{"formula": "V2Mo2C3", "sg": "R3m", "xc": "PBEsol", "density of states N(E) averaged over approximately E_F ± 0.2 eV [states/eV per atom]": 0.572}
{"formula": "CoRuZrGe", "sg": "F-43m", "xc": "r2SCAN", "density of states N(E) averaged over approximately E_F ± 0.2 eV [states/eV per atom]": 0.334, "average Fermi velocity [10⁵ m/s]": 3.799, "spin polarization near the Fermi level [%]": 97.57, "Voigt–Reuss–Hill shear modulus [GPa]": 61.77, "Young's modulus (Voigt–Reuss–Hill average) [GPa]": 167.3, "elastic stiffness constant C11 [GPa]": 253.5}
{"formula": "TlZn7Ba2", "sg": "P-4m2", "xc": "r2SCAN", "density of states N(E) averaged over approximately E_F ± 0.2 eV [states/eV per atom]": 0.616}
{"formula": "Mn2VSi", "sg": "P4/mmm", "case": "+3% biaxial strain in (001), no Poisson relaxation", "xc": "r2SCAN", "remark": "doubtful", "density of states N(E) averaged over approximately E_F ± 0.2 eV [states/eV per atom]": 0.598, "average Fermi velocity [10⁵ m/s]": 3.384, "spin polarization near the Fermi level [%]": -22.51, "highest spin moment of any atom [μB]": 2.828}
{"formula": "Al4CuRh", "sg": "C2/m", "xc": "HSE06", "density of states N(E) averaged over approximately E_F ± 0.2 eV [states/eV per atom]": 0.224}
{"formula": "WRu2Ni3Al4", "sg": "P4mm", "xc": "HSE12", "density of states N(E) averaged over approximately E_F ± 0.2 eV [states/eV per atom]": 0.309}
{"formula": "NbTaZr2Ge2", "sg": "Immm", "xc": "LDA", "remark": "doubtful: the average over energy may be far from the value at the Fermi level itself, and can even change the other way", "density of states N(E) averaged over approximately E_F ± 0.2 eV [states/eV per atom]": 0.487}
{"formula": "AlCu4Ti5", "sg": "P4/mmm", "xc": "r2SCAN-L", "density of states N(E) averaged over approximately E_F ± 0.2 eV [states/eV per atom]": 1.246}